DFT results

amorphous 5:1:3 indium-gallium-zinc oxide, In atom (bonded to 6 O at 2.18 to 2.36 Å), pristine structure from quench run 6
functional: HSE06 on r²SCAN geometries
remark: such values missed their lab check, which had only other elements; a learned potential made the glass
quadrupole coupling C_Q of ¹¹⁵In: -183 MHz

amorphous In-Zn-O with In:Zn = 2:1, In atom (bonded to 6 O at 2.09 to 2.33 Å), pristine structure from quench run 3
functional: HSE06 on r²SCAN geometries
remark: such values missed their lab check, which had only other elements; a learned potential made the glass
quadrupole coupling C_Q of ¹¹⁵In: 187 MHz

a-InGaZnO₄ cooled at a rate of 3 × 10¹² K/s, In atom (bonded to 4 O and 1 H; to 6 O without the defect; 2.03 Å from the defect) at an O vacancy with one H 3.6 Å away (charge -1; as H on metal; the missing O was bonded to 2 In and 1 Zn; the metals nearest to the vacant site are Zn at 1.4 Å, Ga at 1.5 Å, In at 2.4 Å, Zn at 2.9 Å and Zn at 3.5 Å)
functional: LAK on r²SCAN geometries
remark: such values missed their lab check, which had only other elements; a learned potential made the glass; metals trap two of the electrons, and in HSE06 such forms are almost never as stable as charge +1
quadrupole coupling C_Q of ¹¹⁵In: -150 MHz

amorphous In-Ga-Zn oxide (In:Ga:Zn = 2:1:2), In atom (bonded to 5 O at 2.04 to 2.19 Å), defect-free, quenched sample 7
functional: DFT-r2SCAN
remark: such values missed their lab check, which had only other elements; a learned potential made the glass
quadrupole coupling C_Q of ¹¹⁵In: 187 MHz
field-gradient asymmetry η: 0.89

amorphous In-Ga-Zn oxide (In:Ga:Zn = 3:1:1), In atom (bonded to 4 O; to 5 O without the defect; 2.43 Å from the defect) at an O vacancy (charge 0; the missing O was bonded to 4 In; nearest metals In at 1.8 Å, In at 2.1 Å, In at 2.4 Å, In at 2.6 Å and In at 3.8 Å)
functional: HSE06 on r²SCAN geometries
remark: such values missed their lab check, which had only other elements; a learned potential made the glass
quadrupole coupling C_Q of ¹¹⁵In: -341 MHz

amorphous 3:2:1 indium-gallium-zinc oxide, In atom (bonded to 5 O; 3.61 Å from the defect) at an O vacancy holding two H (charge +2; as one H on metal and a hydroxyl; the missing O was bonded to 1 In, 1 Ga and 1 Zn; nearest metals Zn at 1.9 Å, Ga at 1.9 Å, In at 2.3 Å, Ga at 3.3 Å and In at 3.7 Å)
functional: LAK on r²SCAN geometries
remark: such values missed their lab check, which had only other elements; a learned potential made the glass
quadrupole coupling C_Q of ¹¹⁵In: 174 MHz

amorphous In-Ga-O with In:Ga = 1:1, In atom (bonded to 5 O; 3.10 Å from the defect) at an O vacancy with one H 2.6 Å away (charge -1; as H on metal; the missing O was bonded to 2 In and 1 Ga; the metals nearest to the vacant site are Ga at 1.6 Å, In at 1.9 Å, In at 2.0 Å, Ga at 3.6 Å and In at 3.7 Å)
functional: HSE06 on r²SCAN geometries
remark: such values missed their lab check, which had only other elements; a learned potential made the glass; metals trap two of the electrons, and in HSE06 such forms are almost never as stable as charge +1
quadrupole coupling C_Q of ¹¹⁵In: -222 MHz

In₂O₃ in the amorphous state, In atom (bonded to 6 O at 2.09 to 2.54 Å) (the higher in coupling of 2 such), pristine structure from quench run 5
functional: HSE06 on r²SCAN geometries
remark: such values missed their lab check, which had only other elements; a learned potential made the glass
quadrupole coupling C_Q of ¹¹⁵In: 299 MHz

amorphous In-Ga-O with In:Ga = 2:1, In atom (bonded to 6 O; to 5 O without the defect; 3.84 Å from the defect) at an O vacancy holding one H (charge -1; as H on metal; the missing O was bonded to 1 In and 2 Ga; nearest metals Ga at 1.8 Å, Ga at 2.0 Å, In at 2.4 Å, Ga at 2.8 Å and In at 3.1 Å)
functional: HSE06 on r²SCAN geometries
remark: such values missed their lab check, which had only other elements; a learned potential made the glass; it may ionize in a larger cell; metals trap two of the electrons, and in HSE06 such forms are almost never as stable as charge +1
quadrupole coupling C_Q of ¹¹⁵In: 321 MHz

amorphous In-Ga-O with In:Ga = 3:1, In atom (bonded to 5 O at 2.07 to 2.13 Å), pristine structure from quench run 6
functional: HSE06 on r²SCAN geometries
remark: such values missed their lab check, which had only other elements; a learned potential made the glass
quadrupole coupling C_Q of ¹¹⁵In: 245 MHz

amorphous 2:3:1 indium-gallium-zinc oxide, In atom (bonded to 6 O; 3.06 Å from the defect) at interstitial H (charge +1; as a hydroxyl; nearest metals Ga at 2.5 Å, Zn at 2.6 Å, Zn at 2.8 Å, In at 2.9 Å and In at 2.9 Å)
functional: DFT-r2SCAN
remark: such values missed their lab check, which had only other elements; a learned potential made the glass
quadrupole coupling C_Q of ¹¹⁵In: 258 MHz
field-gradient asymmetry η: 0.81

amorphous In-Zn-O with In:Zn = 5:1, In atom (bonded to 5 O; 3.68 Å from the defect) at an O vacancy (charge +2; the missing O was bonded to 4 In; nearest metals In at 2.3 Å, In at 2.7 Å, In at 2.7 Å, In at 2.8 Å and In at 3.4 Å)
functional: HSE06 on r²SCAN geometries
remark: such values missed their lab check, which had only other elements; a learned potential made the glass
quadrupole coupling C_Q of ¹¹⁵In: -281 MHz

amorphous 3:1:2 indium-gallium-zinc oxide, In atom (bonded to 6 O; 2.61 Å from the defect) at interstitial H (charge -1; as a hydroxyl; nearest metals Ga at 2.3 Å, In at 2.6 Å, In at 2.8 Å, In at 2.8 Å and Ga at 3.0 Å)
functional: DFT-r2SCAN
remark: such values missed their lab check, which had only other elements; a learned potential made the glass; it may ionize in a larger cell; metals trap two of the electrons, and in HSE06 such forms are almost never as stable as charge +1
quadrupole coupling C_Q of ¹¹⁵In: 153 MHz
field-gradient asymmetry η: 0.79

amorphous 10:1:1 indium-gallium-zinc oxide, In atom (bonded to 5 O; to 6 O without the defect; 2.79 Å from the defect) at an O vacancy with one H 2.1 Å away (charge -1; as H on metal; the missing O was bonded to 3 In and 1 Zn; the metals nearest to the vacant site are In at 1.6 Å, In at 1.8 Å, Zn at 2.4 Å, In at 2.8 Å and In at 3.5 Å)
functional: LAK on r²SCAN geometries
remark: such values missed their lab check, which had only other elements; a learned potential made the glass; it may ionize in a larger cell; metals trap two of the electrons, and in HSE06 such forms are almost never as stable as charge +1
quadrupole coupling C_Q of ¹¹⁵In: -305 MHz

amorphous In-Ga-O with In:Ga = 1:5, In atom (bonded to 5 O; 3.01 Å from the defect) at interstitial H (charge -1; as a hydroxyl; nearest metals Ga at 2.6 Å, Ga at 2.6 Å, Ga at 2.8 Å, Ga at 2.8 Å and In at 3.0 Å)
functional: DFT-r2SCAN
remark: such values missed their lab check, which had only other elements; a learned potential made the glass; the structure isn't a minimum in HSE06; metals trap two of the electrons, and in HSE06 such forms are almost never as stable as charge +1; includes a lasting rearrangement of the glass; the sign means little, as η is near 1
quadrupole coupling C_Q of ¹¹⁵In: -71 MHz
field-gradient asymmetry η: 0.95

amorphous 2:1:3 indium-gallium-zinc oxide, In atom (bonded to 6 O; 3.61 Å from the defect) at an O vacancy (charge +2; the missing O was bonded to 1 In, 1 Ga and 2 Zn; nearest metals Zn at 2.2 Å, Ga at 2.3 Å, Zn at 2.4 Å, In at 2.6 Å and Zn at 3.4 Å)
functional: LAK on r²SCAN geometries
remark: such values missed their lab check, which had only other elements; a learned potential made the glass
quadrupole coupling C_Q of ¹¹⁵In: -243 MHz

amorphous In-Ga-Zn oxide (In:Ga:Zn = 1:3:2), In atom (bonded to 5 O at 2.04 to 2.17 Å), defect-free, quenched sample 6
functional: HSE06 on r²SCAN geometries
remark: such values missed their lab check, which had only other elements; a learned potential made the glass
quadrupole coupling C_Q of ¹¹⁵In: 301 MHz

amorphous 1:2:1 indium-gallium-zinc oxide, In atom (bonded to 5 O at 2.05 to 2.46 Å), pristine structure from quench run 5
functional: DFT-r2SCAN
remark: such values missed their lab check, which had only other elements; a learned potential made the glass
quadrupole coupling C_Q of ¹¹⁵In: 329 MHz
field-gradient asymmetry η: 0.63

amorphous In-Zn-O with In:Zn = 1:5, In atom (bonded to 6 O at 2.14 to 2.30 Å), pristine structure from quench run 4
functional: HSE06 on r²SCAN geometries
remark: such values missed their lab check, which had only other elements; a learned potential made the glass
quadrupole coupling C_Q of ¹¹⁵In: -94 MHz

amorphous In-Ga-Zn oxide (In:Ga:Zn = 1:4:1), In atom (bonded to 6 O; 3.89 Å from the defect) at interstitial H (charge -1; as H on metal; nearest metals In at 1.7 Å, Ga at 2.6 Å, In at 2.7 Å, Ga at 2.8 Å and Zn at 2.8 Å)
functional: DFT-r2SCAN
remark: such values missed their lab check, which had only other elements; a learned potential made the glass; usually not the lowest form at this charge; the sign means little, as η is near 1
quadrupole coupling C_Q of ¹¹⁵In: 226 MHz
field-gradient asymmetry η: 0.92

amorphous 4:1:1 indium-gallium-zinc oxide, In atom (bonded to 6 O; 3.97 Å from the defect) at an O vacancy with one H 4.2 Å away (charge -1; as H on metal; the missing O was bonded to 1 In and 2 Ga; the metals nearest to the vacant site are Zn at 1.7 Å, In at 1.8 Å, In at 2.3 Å, In at 2.4 Å and Ga at 3.5 Å)
functional: LAK on r²SCAN geometries
remark: such values missed their lab check, which had only other elements; a learned potential made the glass; metals trap two of the electrons, and in HSE06 such forms are almost never as stable as charge +1
quadrupole coupling C_Q of ¹¹⁵In: -177 MHz

amorphous In-Ga-O with In:Ga = 1:2, In atom (with a share of the trapped electrons; neighbours O at 2.08, 2.30, 2.33, 2.39 and 2.41 Å; nearest metal In at 2.92 Å; 2.48 Å from the defect) at interstitial H (charge -1; as a hydroxyl; nearest metals In at 2.5 Å, In at 2.5 Å, In at 2.5 Å, Ga at 2.9 Å and Ga at 3.1 Å)
functional: DFT-r2SCAN
remark: such values missed their lab check, which had only other elements; a learned potential made the glass; metals trap two of the electrons, and in HSE06 such forms are almost never as stable as charge +1; includes a lasting rearrangement of the glass
quadrupole coupling C_Q of ¹¹⁵In: -431 MHz
field-gradient asymmetry η: 0.31

amorphous 2:1:1 indium-gallium-zinc oxide, In atom (bonded to 6 O at 2.15 to 2.35 Å), pristine structure from quench run 8
functional: DFT-r2SCAN
remark: such values missed their lab check, which had only other elements; a learned potential made the glass
quadrupole coupling C_Q of ¹¹⁵In: -135 MHz
field-gradient asymmetry η: 0.68

amorphous In-Ga-Zn oxide (In:Ga:Zn = 5:1:6), In atom (bonded to 5 O at 2.09 to 2.26 Å), defect-free, quenched sample 7
functional: DFT-r2SCAN
remark: such values missed their lab check, which had only other elements; a learned potential made the glass; the sign means little, as η is near 1
quadrupole coupling C_Q of ¹¹⁵In: 255 MHz
field-gradient asymmetry η: 0.96